Computed values

Task: estimate the LDA result for Zn substituting for Mg (4-fold site) in Mg2ScCu in P4mm (25% Zn).
Answer: electronic density of states near the Fermi level (within about 0.4 eV) 0.685 states/eV per atom

Task: estimate the AM05 result for a lithium substitutional on silicon in C40 tantalum disilicide in P6422, no. 181 (doped with 16.7% lithium).
Answer: electronic density of states near the Fermi level (within about 0.4 eV) 0.502 states/eV per atom

Task: estimate the HSE06 result for Ir5 Ru4 V4 in I4/m, no. 87.
Answer: electronic density of states near the Fermi level (within about 0.4 eV) 0.568 states/eV per atom

Q: What does PBEsol give for a nitrogen substitutional on carbon in C1 Fe1 Ga1 Mn2 in P2/m, no. 10 (1-in-6 replacement) (remark: doubtful: it relaxed to a cell whose proportions differ from the given one's by over 8%)?
A: The electronic density of states near the Fermi level (within about 0.4 eV) is 0.822 states/eV per atom, the spin polarisation in the vicinity of the Fermi level is -23.80 %, the total magnetic moment per cell is 18.12 μB and the largest atomic spin magnetic moment is 1.185 μB.

Q: What does HISS give for an indium substitutional on silicon (site 2 of 2) in C5 Si2 Ti1 W2 in R3m, no. 160 (1-in-8 replacement)?
A: The electronic density of states near the Fermi level (within about 0.4 eV) is 0.225 states/eV per atom.

Task: estimate the r2SCAN result for F6 Na1 Pd1 Tl2 in I4/mmm, no. 139.
Answer: electronic density of states near the Fermi level (within about 0.4 eV) 0.285 states/eV per atom

Q: What does LDA give for Ca1 Sc1 Se2 in P4/mmm, no. 123?
A: The electronic density of states near the Fermi level (within about 0.4 eV) is 0.463 states/eV per atom.

Task: estimate the r2SCAN result for Ni4 P2 Yb1 in P42/mnm, no. 136 (remark: doubtful).
Answer: electronic density of states near the Fermi level (within about 0.4 eV) 1.734 states/eV per atom